{"compound": "intermetallic Y₆Pd₂LiZn₃", "space_group": "I4mm, no. 107", "system": "on the lattice of Y6Pd2LiAg3", "method": "HSE", "electronic density of states near the Fermi level (within about 0.4 eV) [states/eV per atom]": 0.580}